Calculated properties

AuMgGe [Imm2], no spin
functional: r2SCAN
atomic volume: 18 A^3/atom

La2SiO4I2 [P21/c]
functional: r2SCAN
electronic contribution to the dielectric constant: 3.86

Zr2LuN [P3m1]
functional: r2SCAN+rVV10
net spin moment: 0.1 μ_B/atom

RbBiTi2O6 [Imm2]
functional: LDA
theoretical E_gap: 2.6 eV

KMgBr3 [Cmcm]
functional: r2SCAN+rVV10
heat of formation: -1.8 eV/atom

Sn2Hg2Sr [C2/m]
functional: r2SCAN, from the optical spectrum
Drude plasma frequency: 2.86 eV

TaScCd2O6 [P21/c]
functional: r2SCAN
atomic volume: 12 A^3/atom

ReNaN2 [P-6m2], temperature: 300
functional: Boltzmann equation in r2SCAN
BTE-calculated mean phonon thermal conductivity κph at 300 K using the r²SCAN functional: 71.03 W m⁻¹ K⁻¹
off-diagonal share of the lattice thermal conductivity at 300 K from r2SCAN Boltzmann transport: 0.0 %

Y2AsTe [P63/mmc]
functional: r2SCAN
r2SCAN resistivity of a square wire of width 8 nm at 300 K: 32.7 uOhm cm

In2Cd2ScLa [P3m1]
functional: PBEsol
crystal density: 7.23 g/cm³
DOS at the Fermi level: 0.24 per eV per atom

L-SbOF [Pnma]
functional: r2SCAN+rVV10
maximum zone-center phonon frequency without the nonanalytic correction: 639 cm-1

BaTe2O6 [P312]
functional: r2SCAN+rVV10
theoretical EP at the smallest direct gap: 1.33 eV